When a (001) slab of CaMgTaN₃ [P2₁/m] (7.7 Å film) is calculated with r²SCAN, the calculated E_gap is 1.9 eV.
We ran PBEsol on the (101) surface of Ti5Mn4Fe [P4/mmm] (8.6 Å film) and found that its DOS within ~0.2 eV of EF is 0.876 states/eV per atom, its spin polarization near the Fermi level is -23.18 % and its max. atomic spin moment ms is 3.389 μB.
When an Ag substitutional on Pt (Ag_Pt) in LiLaPtSn [F4̄3m] (1 in 8) is calculated with r²SCAN+SOC, the substitutional energy is 1.8 eV.
We ran mBEEF on a (0001) slab of Rh₇Pt₂ [P3̄1m] (6.6 Å film) (remark: doubtful: it includes the strain energy of another functional's geometry) and found that its surface energy σ is 2.2 J/m^2.
When a (101) slab of V₄SiSb₂ [I4/mcm] (8.4 Å film) is calculated with PBEsol, the DOS within ~0.2 eV of EF is 0.857 states/eV per atom.
When Cl substituting for S in Ti7As2S2 [Imm2] (1 in 6) is calculated with PBEsol, the DOS within ~0.4 eV of EF is 0.636 states/eV per atom.
When a (101̄1) slab of hexagonal close-packed Ti (11.0 Å film) is calculated with HISS (remark: doubtful: it includes the strain energy of another functional's geometry), the surface energy σ is 2.3 J/m^2. In the lab, Ti (P63/mmc) shows a mean surface energy of 1.7 J/m².
When a (112̄0) slab of Sn₂AsTe [R3m] (8.2 Å film) is calculated with r²SCAN, the average nearest-neighbor distance ⟨dNN⟩ is 2.774 Å, the film thickness (nucleus to nucleus) is 6.838 Å and the shortest nearest-neighbor distance is 2.685 Å.
We ran PBEsol on a (112̄0) slab of Mg₂Zn₃S₃Te₂ [R3m] (4.1 Å film) and found that its surface energy σ is 0.3 J/m^2.
When a neutral S-on-Sn antisite (site 4 of 4) in Pb2Sn4S3Se3 [P3m1] (36-atom cell, from the pure elements) is calculated with HSE06 (remark: doubtful: it includes the strain energy of another functional's geometry), the defect formation enthalpy ΔHf is 1.4 eV.
When V₅Pd [Cmmm] is calculated with LDA, the DOS within ~0.4 eV of EF is 1.073 states/eV per atom.
We ran HSE06 on the (11-20) surface of MgLaSc2Pd4 [R-3m] (6.8 Å film) and found that its calculated E_gap is 0.0 eV.